Simulation summary

* orthorhombic ordered HgS0.8Se0.2 (Imm2): hybrid DFT (HSE06) theoretical smallest direct gap 0.191 eV
* rhombohedral ordered Sr1.5Ca0.5Rh3Mg (R3m): rev-vdW-DF2 (remark: doubtful: it includes the strain energy of another functional's geometry) energy of formation -0.3 eV per atom
* triclinic CaReBr5Cl (P1), fixed CaMnBr5Cl cell: DFT (LDA) largest spin moment on one atom 2.094 μB
* NbTa3Ru2 (Amm2): DFT (PBEsol) energy of formation -0.3 eV per atom
* monoclinic MgBeO2 (Cm): DFT (r2SCAN) energy of formation -2.8 eV per atom
* Si7C (Amm2), -1% biaxial strain in the (010) plane: GFN1-xTB (tight binding) density of states within about 0.2 eV of the Fermi level 0.156 states/eV per atom, energy relative to the unstrained cell 2.035 meV/atom, mean in-plane stress, positive in tension -1.573 GPa
* In5GaAl2O12 (P1): optB88-vdW theoretical band gap 1.9 eV
* AlGa2P2Sb (Cm), +1% biaxial strain in the (100) plane: TASK theoretical smallest direct gap 1.702 eV
* Cs4RbCuO2Te (P4/mmm), +3.38% shear strain between [110] and [001]: DFT (r2SCAN) theoretical band gap 1.0 eV
* BeZn4S3Te2 (R3m): PET-OMat-S (machine-learned potential) energy of formation -0.6 eV per atom
* orthorhombic ordered Al0.75In0.25O (Amm2): DFT (PBEsol) static permittivity 9
* tetragonal K2FeGeTe4 (I-42m), +1% [001] uniaxial strain: r²SCAN+rVV10 volume 32 Å³ per atom